Ti₅Ru₆As, (001) thin film, roughly 13 angstroms thick, using the ordered phase's crystallographic axes, outermost titanium atoms replaced by manganese by r2SCAN => work function Φ 4.44 eV